Computed values

1T-Nb2CS2 [P-3m1, #164], isolated sheet, 1 layer / PBE+D3(BJ) / mean NN distance: 2.327 Å / thickness between the outermost atoms: 5.662 Å / lattice parameter along the a axis: 3.244 Å
SnSi2CGe2(100) surface [Imm2, #44], 3.6 Å film / DFT-PBEsol / mean NN distance: 2.128 Å / z_max − z_min of the slab's atomic positions: 4.652 Å / shortest interatomic distance: 1.781 Å
CdBiS2Cl(001) surface [Pnma, #62], 18.8 Å film / DFT-PBEsol / mean NN distance: 2.575 Å / z_max − z_min of the slab's atomic positions: 17.33 Å / shortest interatomic distance: 2.466 Å
WRuN(100) surface [P4/nmm, #129], 5.6 Å film / DFT (r2SCAN) / mean NN distance: 2.045 Å / z_max − z_min of the slab's atomic positions: 4.862 Å / shortest interatomic distance: 1.905 Å
ordered Hf0.5Ti0.5N(110) surface [P4/mmm, #123], 6.6 Å film / DFT-PBEsol / mean NN distance: 2.118 Å / z_max − z_min of the slab's atomic positions: 4.541 Å / shortest interatomic distance: 1.992 Å
C11b NbSi2 [I4/mmm], (001) surface, 8.2 Å film / DFT-PBEsol / mean NN distance: 2.531 Å / z_max − z_min of the slab's atomic positions: 6.297 Å / shortest interatomic distance: 2.518 Å
MnP-type CrP [Pnma], (001) surface, 8.8 Å film / DFT-PBEsol (remark: doubtful) / mean NN distance: 2.277 Å / z_max − z_min of the slab's atomic positions: 7.965 Å / shortest interatomic distance: 2.251 Å
vanadium(II) fluoride(001) surface [P4_2/mnm, #136], 8.2 Å film / DFT-PBE / mean NN distance: 2.044 Å / z_max − z_min of the slab's atomic positions: 6.416 Å / shortest interatomic distance: 2.018 Å
titanium nitride(110) surface, 6.0 Å film / DFT-PBE / mean NN distance: 2.014 Å / z_max − z_min of the slab's atomic positions: 4.444 Å / shortest interatomic distance: 1.982 Å
ordered InP0.6As0.4(11-20) surface [R3m, #160], 4.3 Å film / DFT-PBE / mean NN distance: 2.548 Å / z_max − z_min of the slab's atomic positions: 2.876 Å / shortest interatomic distance: 2.509 Å
gallium arsenide(110) surface, 10.1 Å film / DFT (r2SCAN) / mean NN distance: 2.437 Å / z_max − z_min of the slab's atomic positions: 8.474 Å / shortest interatomic distance: 2.418 Å
AgAl(11-20) surface [P-6m2, #187], 10.2 Å film / DFT-PBEsol / mean NN distance: 2.695 Å / z_max − z_min of the slab's atomic positions: 8.463 Å / shortest interatomic distance: 2.643 Å
Zr2NiZnGe2(010) surface [Immm, #71], 5.7 Å film / DFT-PBEsol / mean NN distance: 2.573 Å / z_max − z_min of the slab's atomic positions: 4.113 Å / shortest interatomic distance: 2.466 Å
orthorhombic magnesium silicon nitride(010) surface, 13.0 Å film / DFT-PBE / mean NN distance: 1.809 Å / z_max − z_min of the slab's atomic positions: 11.76 Å / shortest interatomic distance: 1.647 Å
NbGeCSi(11-20) surface [P3m1, #156], 3.7 Å film / DFT-PBEsol / mean NN distance: 2.046 Å / z_max − z_min of the slab's atomic positions: 2.932 Å / shortest interatomic distance: 1.879 Å
Bi2Sb2Se3Te3 [Cm], (010) surface, 8.4 Å film / DFT-PBE / mean NN distance: 2.720 Å / z_max − z_min of the slab's atomic positions: 11.09 Å / shortest interatomic distance: 2.570 Å